At the hybrid DFT (HSE06) level, a substitutional N impurity at the O site neighboring a substitutional Al impurity at the Hf site in ferroelectric orthorhombic hafnium(IV) oxide (charge +3, spin 1/2, on the O site with 3 Hf at a mean 2.10 Å, about C1 symmetry, nucleus: Al with 4 O at 1.79 to 1.89 Å, 1 N at 1.95 Å and 2 Hf at 2.89 to 2.91 Å, part of the defect, 1.95 Å from the atom with the most spin) (remark: the electron may be partly the host's own) shows a quadrupole coupling eQVzz/h of ²⁷Al of 13.1 MHz, a field-gradient asymmetry η of 0.70, a net spin on the atom (in its Voronoi cell) of 0.017 electrons, a net s spin on the atom (in its PAW sphere) of 0.004 electrons, a net p spin on the atom (in its PAW sphere) of 0.008 electrons and a net d spin on the atom (in its PAW sphere) of 0.005 electrons.

At the r²SCAN+rVV10 level, SiH3 adsorbed on Si(111), with one H on each top Si atom (coverage 0.87 per nm², intact) (remark: at best metastable, as a reacted form is lower in r2SCAN+rVV10) shows a shortest nonbonded distance from adsorbate Si to surface H of 2.71 Å and a largest change in Si-H bond length on adsorption of 0.003 Å.